Q: What does LAK on r2SCAN geometries give for an O atom (bonded to 2 In and 1 Zn; 3.04 Å from the defect) at an O vacancy holding two H (charge 0; as two H on metals; the missing O was bonded to 2 In and 1 Ga; nearest metals Ga at 1.9 Å, In at 2.3 Å, In at 2.3 Å, In at 3.5 Å and Zn at 4.0 Å) in amorphous InGaZnO4 of low density (4.75 g/cm³) (remark: such values missed their lab check; a learned potential made the glass)?
A: The electric quadrupole coupling constant C_Q of the O-17 nucleus is 4.38 MHz.

Task: estimate the HSE06 on r2SCAN geometries result for an O atom (bonded to 2 In, 1 Ga and 1 Zn; 3.97 Å from the defect) at an O vacancy holding two H (charge 0; as two H on metals; the missing O was bonded to 1 In and 3 Zn; nearest metals Zn at 1.9 Å, Zn at 1.9 Å, In at 2.1 Å, Zn at 2.2 Å and In at 3.6 Å) in a-InGaZnO (In:Ga:Zn = 5:1:6) (remark: such values missed their lab check; a learned potential made the glass).
Answer: electric quadrupole coupling constant C_Q of the O-17 nucleus 3.45 MHz

Q: What does LAK on r2SCAN geometries give for an O atom (bonded to 3 In and 1 Zn at 2.14 to 2.20 Å) in amorphous In-Ga-Zn oxide (In:Ga:Zn = 3:1:2) (defect-free, quenched sample 6) (remark: such values missed their lab check; a learned potential made the glass)?
A: The electric quadrupole coupling constant C_Q of the O-17 nucleus is -1.35 MHz.

Q: What does r2SCAN give for an O atom (bonded to 1 In, 1 Ga and 1 Zn; 3.15 Å from the defect) at interstitial H (charge -1; as H on metal; nearest metals Zn at 1.7 Å, In at 1.8 Å, In at 2.7 Å, Zn at 3.3 Å and In at 3.4 Å) in a-InGaZnO (In:Ga:Zn = 1:3:6) (remark: such values missed their lab check; a learned potential made the glass; usually not the lowest form at this charge)?
A: The electric quadrupole coupling constant C_Q of the O-17 nucleus is 5.95 MHz and the electric field gradient asymmetry parameter is 0.42.

Task: estimate the LAK on r2SCAN geometries result for an O atom (bonded to 3 Ga; 2.72 Å from the defect) at interstitial H (charge -1; as a hydroxyl; nearest metals Ga at 2.4 Å, Ga at 2.7 Å, In at 2.7 Å, Ga at 2.9 Å and Ga at 3.6 Å) in amorphous In-Ga oxide (In:Ga = 1:5) (remark: such values missed their lab check; a learned potential made the glass; metals trap two of the electrons, and in HSE06 such forms are almost never as stable as charge +1; includes a lasting rearrangement of the glass).
Answer: electric quadrupole coupling constant C_Q of the O-17 nucleus 5.46 MHz

Q: What does r2SCAN give for an O atom (bonded to 3 In; 3.93 Å from the defect) at interstitial H (charge -1; as H on metal; nearest metals In at 1.9 Å, In at 2.2 Å, In at 2.5 Å, In at 3.4 Å and In at 3.6 Å) in a-InGaZnO (In:Ga:Zn = 10:1:1) (remark: such values missed their lab check; a learned potential made the glass; usually not the lowest form at this charge; includes a lasting rearrangement of the glass)?
A: The electric quadrupole coupling constant C_Q of the O-17 nucleus is 3.98 MHz and the electric field gradient asymmetry parameter is 0.21.

Task: estimate the LAK on r2SCAN geometries result for an O atom (bonded to 1 In and 2 Zn; 2.69 Å from the defect) at interstitial H (charge -1; as a hydroxyl; nearest metals Zn at 2.3 Å, Zn at 2.6 Å, Zn at 2.6 Å, Zn at 2.6 Å and Zn at 2.7 Å) in amorphous ternary oxide containing indium and zinc in a mole ratio of 1 to 2 (remark: such values missed their lab check; a learned potential made the glass; it may ionize in a larger cell; metals trap two of the electrons, and in HSE06 such forms are almost never as stable as charge +1).
Answer: electric quadrupole coupling constant C_Q of the O-17 nucleus 3.48 MHz

Q: What does LAK on r2SCAN geometries give for an O atom (bonded to 2 In, 1 Ga and 1 Zn; 2.96 Å from the defect) at an O vacancy (charge 0; the missing O was bonded to 1 Ga and 2 Zn; nearest metals Ga at 1.6 Å, Zn at 1.7 Å, Zn at 1.7 Å, Zn at 3.0 Å and Zn at 3.2 Å) in amorphous In-Ga-Zn oxide (In:Ga:Zn = 5:1:3) (remark: such values missed their lab check; a learned potential made the glass)?
A: The electric quadrupole coupling constant C_Q of the O-17 nucleus is 1.71 MHz.

Q: What does r2SCAN give for an O atom (bonded to 1 In and 3 Zn at 1.95 to 2.14 Å) in amorphous ternary oxide containing indium and zinc in a mole ratio of 1 to 3 (no defects, quench #2) (remark: such values missed their lab check; a learned potential made the glass; the sign means little, as η is near 1)?
A: The electric quadrupole coupling constant C_Q of the O-17 nucleus is -2.01 MHz and the electric field gradient asymmetry parameter is 0.92.

Task: estimate the LAK on r2SCAN geometries result for an O atom (bonded to 2 In and 2 Zn; 2.96 Å from the defect) at interstitial H (charge -1; as H on metal; nearest metals In at 1.8 Å, In at 2.0 Å, In at 2.9 Å, In at 2.9 Å and In at 3.0 Å) in amorphous ternary oxide containing indium and zinc in a mole ratio of 1 to 1 (remark: such values missed their lab check; a learned potential made the glass; usually not the lowest form at this charge).
Answer: electric quadrupole coupling constant C_Q of the O-17 nucleus -1.64 MHz

Q: What does r2SCAN give for an O atom (bonded to 3 In; 3.72 Å from the defect) at interstitial H (charge -1; as a hydroxyl; nearest metals In at 2.9 Å, In at 2.9 Å, In at 2.9 Å, In at 3.0 Å and In at 3.0 Å) in In2O3 (amorphous) (remark: such values missed their lab check; a learned potential made the glass; it may ionize in a larger cell; metals trap two of the electrons, and in HSE06 such forms are almost never as stable as charge +1; includes a lasting rearrangement of the glass)?
A: The electric quadrupole coupling constant C_Q of the O-17 nucleus is 5.84 MHz and the electric field gradient asymmetry parameter is 0.28.

Q: What does r2SCAN give for an O atom (bonded to 3 Ga at 1.84 to 1.93 Å) (the lower in coupling of 2 such) in a-InGaZnO (In:Ga:Zn = 1:2:1) (no defects, quench #3) (remark: such values missed their lab check; a learned potential made the glass)?
A: The electric quadrupole coupling constant C_Q of the O-17 nucleus is 4.53 MHz and the electric field gradient asymmetry parameter is 0.41.

Q: What does LAK on r2SCAN geometries give for an O atom (bonded to 2 In and 1 Ga; 3.45 Å from the defect) at interstitial H (charge -1; as a hydroxyl; nearest metals In at 2.5 Å, In at 2.7 Å, Zn at 2.8 Å, Zn at 2.8 Å and In at 2.9 Å) in amorphous In-Ga-Zn oxide (In:Ga:Zn = 2:1:1) (remark: such values missed their lab check; a learned potential made the glass; the structure isn't a minimum in HSE06; metals trap two of the electrons, and in HSE06 such forms are almost never as stable as charge +1; includes a lasting rearrangement of the glass)?
A: The electric quadrupole coupling constant C_Q of the O-17 nucleus is 4.61 MHz.

Task: estimate the r2SCAN result for an O atom (bonded to 2 In and 1 Ga; 3.22 Å from the defect) at interstitial H (charge +1; as a hydroxyl; nearest metals Ga at 2.4 Å, In at 2.5 Å, Ga at 2.5 Å, In at 2.6 Å and In at 3.3 Å) in amorphous ternary oxide containing indium and gallium in a mole ratio of 3 to 1 (remark: such values missed their lab check; a learned potential made the glass; the sign means little, as η is near 1).
Answer: electric quadrupole coupling constant C_Q of the O-17 nucleus -3.95 MHz and electric field gradient asymmetry parameter 0.98

Q: What does LAK on r2SCAN geometries give for an O atom (bonded to 4 In; to 3 In without the defect; 3.63 Å from the defect) at interstitial H (charge -1; as a hydroxyl; nearest metals In at 2.4 Å, Zn at 2.6 Å, In at 2.8 Å, In at 2.8 Å and In at 3.1 Å) in a-InGaZnO (In:Ga:Zn = 4:1:1) (remark: such values missed their lab check; a learned potential made the glass; metals trap two of the electrons, and in HSE06 such forms are almost never as stable as charge +1; includes a lasting rearrangement of the glass)?
A: The electric quadrupole coupling constant C_Q of the O-17 nucleus is 1.48 MHz.

Task: estimate the r2SCAN with semicore states result for an O atom (bonded to 1 In and 3 Zn at 1.94 to 2.08 Å) in a-InGaZnO (In:Ga:Zn = 1:1:2) (no defects, quench #4) (remark: such values missed their lab check; a learned potential made the glass).
Answer: electric quadrupole coupling constant C_Q of the O-17 nucleus -2.25 MHz

Q: What does HSE06 on r2SCAN geometries give for an O atom (bonded to 2 In and 2 Ga; to 1 In and 2 Ga without the defect; 2.58 Å from the defect) at an O vacancy holding one H (charge -1; as H on metal; the missing O was bonded to 3 In and 1 Ga; nearest metals In at 1.7 Å, Ga at 2.2 Å, In at 2.2 Å, Ga at 2.5 Å and Ga at 3.5 Å) in amorphous ternary oxide containing indium and gallium in a mole ratio of 2 to 1 (remark: such values missed their lab check; a learned potential made the glass; metals trap two of the electrons, and in HSE06 such forms are almost never as stable as charge +1; the sign means little, as η is near 1)?
A: The electric quadrupole coupling constant C_Q of the O-17 nucleus is 2.41 MHz.

Q: What does HSE06 on r2SCAN geometries give for an O atom (bonded to 4 Zn; 2.98 Å from the defect) at interstitial H (charge +1; as a hydroxyl; nearest metals Zn at 2.5 Å, Zn at 2.5 Å, Zn at 2.6 Å, Zn at 2.7 Å and Zn at 2.8 Å) in amorphous In-Zn oxide (In:Zn = 1:5) (remark: such values missed their lab check; a learned potential made the glass; includes a lasting rearrangement of the glass; the sign means little, as η is near 1)?
A: The electric quadrupole coupling constant C_Q of the O-17 nucleus is 1.85 MHz.

Task: estimate the r2SCAN result for an O atom (bonded to 3 Ga at 1.85 to 2.02 Å) in Ga2O3 (amorphous) (no defects, quench #2) (remark: such values missed their lab check; a learned potential made the glass).
Answer: electric quadrupole coupling constant C_Q of the O-17 nucleus 5.38 MHz and electric field gradient asymmetry parameter 0.25

Q: What does LAK on r2SCAN geometries give for an O atom (bonded to 2 In, 1 Ga and 1 Zn; 2.72 Å from the defect) at an O vacancy holding one H (charge +1; as H on metal; the missing O was bonded to 3 In and 1 Zn; nearest metals In at 2.1 Å, In at 2.3 Å, Zn at 2.3 Å, In at 2.4 Å and Zn at 3.2 Å) in a-InGaZnO (In:Ga:Zn = 4:2:3) (remark: such values missed their lab check; a learned potential made the glass)?
A: The electric quadrupole coupling constant C_Q of the O-17 nucleus is 2.10 MHz.

Task: estimate the r2SCAN result for an O atom (of a hydroxyl; neighbours Ga at 1.85 Å (which has 4 O), Zn at 2.12 Å (5 O); H at 0.968 Å; 0.97 Å from the defect) at interstitial H (charge +1; as a hydroxyl; nearest metals Ga at 2.4 Å, Zn at 2.5 Å, Zn at 2.8 Å, Zn at 2.9 Å and Zn at 2.9 Å) in a-InGaZnO (In:Ga:Zn = 1:3:2) (remark: such values missed their lab check; a learned potential made the glass).
Answer: electric quadrupole coupling constant C_Q of the O-17 nucleus 7.19 MHz and electric field gradient asymmetry parameter 0.74

Q: What does LAK on r2SCAN geometries give for an O atom (bonded to 2 In and 2 Zn; 3.17 Å from the defect) at an O vacancy holding one H (charge +1; as H on metal; the missing O was bonded to 1 In, 1 Ga and 1 Zn; nearest metals Ga at 1.6 Å, Zn at 2.0 Å, In at 2.4 Å, Zn at 3.5 Å and Zn at 3.7 Å) in a-InGaZnO (In:Ga:Zn = 2:1:2) (remark: such values missed their lab check; a learned potential made the glass; the sign means little, as η is near 1)?
A: The electric quadrupole coupling constant C_Q of the O-17 nucleus is -1.76 MHz.

Task: estimate the r2SCAN result for an O atom (bonded to 4 In; to 3 In without the defect; 3.36 Å from the defect) at interstitial H (charge -1; as a hydroxyl; nearest metals In at 2.7 Å, In at 2.8 Å, In at 2.9 Å, Ga at 2.9 Å and Zn at 3.1 Å) in amorphous In-Ga-Zn oxide (In:Ga:Zn = 3:1:1) (remark: such values missed their lab check; a learned potential made the glass; it may ionize in a larger cell; metals trap two of the electrons, and in HSE06 such forms are almost never as stable as charge +1; includes a lasting rearrangement of the glass).
Answer: electric quadrupole coupling constant C_Q of the O-17 nucleus -1.95 MHz and electric field gradient asymmetry parameter 0.16

Task: estimate the r2SCAN result for an O atom (bonded to 1 In and 2 Ga at 1.89 to 2.18 Å) in amorphous In-Ga-Zn oxide (In:Ga:Zn = 1:4:1) (defect-free, quenched sample 1) (remark: such values missed their lab check; a learned potential made the glass).
Answer: electric quadrupole coupling constant C_Q of the O-17 nucleus 3.84 MHz and electric field gradient asymmetry parameter 0.54